DFT results

[PBE+D3(BJ)] W3MoS8 (P-6m2, No. 187), +2.25% shear, axes [1-100] and [0001]: hole effective mass (harmonic mean over directions) = 0.671 m0, strain energy per atom = 0.591 meV atom⁻¹, shear stress = 0.470 GPa
[SevenNet-l3i5 (machine-learned potential)] Cd2SeTe (R3m, No. 160), (0001)-plane biaxial strain: +1%: strain energy per atom = 1.399 meV atom⁻¹, ⟨σ∥⟩ (tension positive) = 0.671 GPa
[LDA] Co2BeGa (Fm-3m, No. 225) (remark: doubtful): electronic density of states near the Fermi level (within about 0.2 eV) = 0.502 states/eV per atom
[r2SCAN] In2SbCl, isolated sheet (remark: doubtful): IP = 5.14 eV